HSE gives magnesium aluminate spinel a net magnetization of 0.00 μ_B/atom.
HSE predicts that AgSeCN (R3m) has a calculated lowest direct bandgap of 3.25 eV, a calculated band gap with SOC of 2.87 eV, a density of 3.35 g/cm^3 and an E_hull (compound itself excluded from the hull) of 356 meV/atom.